Simulation summary

At the PBEsol level, the (11-20) surface of LaScNi2Si2 (No. 164) (film 8.2 angstroms in thickness) shows a DOS near EF (about ±0.2 eV) of 0.663 states/eV per atom.
At the r²SCAN level, a Cd-on-Cu substitution in 2H-copper aluminum dioxide (No. 194) (substitution level 1/8) shows a M_tot per cell of 0.938 μ_B and a largest local spin magnetic moment μ_spin of 0.177 μ_B.
According to r²SCAN, the (110) surface of Li2PtAl (No. 216) (film 6.4 angstroms in thickness) has a workfunction of 3.80 eV.
At the PBEsol level, a Ga-on-Al substitution (12-fold site) in HfFe4Al8 (No. 139) (substitution level 1/32) shows an energy of substitution of 0.18 eV.
At the vdW-DF-cx level, a sheet of PbClI (No. 156) (1-layer) (remark: doubtful) shows an IP of 6.53 eV.
At the PBEsol level, La3Mn2Sb3O14 (No. 166) shows a total magnetic moment per atom of 0.45 Bohr magnetons per atom.
At the PBEsol level, the (100) surface of Ba2HgAsBi (No. 36) (film 7.2 angstroms in thickness) shows a surface energy γ of 0.60 J/m^2.
According to PBEsol, the (001) surface of GdScGe (No. 139) (film 15.5 angstroms in thickness) has an average nearest-neighbor distance of 2.930 Å, a height difference between the highest and lowest nuclei in the film of 13.11 Å and a minimum atomic pair distance r_min of 2.870 Å.